Simulation summary

## Ga-site Al with added H close to the a-HfO2/a-InGa3Zn2O8 interface, 1.1 Å into the amorphous InGa3Zn2O8 from interface 1
TASK results
remark: one site in one model; one charge is only metastable; the same calculation in HSE06 missed its lab check
Fermi level above the amorphous InGa3Zn2O8 VBM at which charge states +1 and -1 have equal formation energy: 3.38 eV

## an O vacancy with added N near the interface of amorphous Al2O3 on amorphous InGa3Zn2O8, 0.4 Å into the amorphous Al2O3 from interface 2
HSE06 results
remark: one site in one model; includes a wider rearrangement of the stack; this method missed its lab check
Fermi level above the amorphous InGa3Zn2O8 VBM at which charge states +3 and +2 have equal formation energy: 1.88 eV
Fermi level above the amorphous InGa3Zn2O8 VBM at which charge states +2 and +1 have equal formation energy: 2.10 eV
Fermi level above the amorphous InGa3Zn2O8 VBM at which charge states +1 and -1 have equal formation energy: 2.65 eV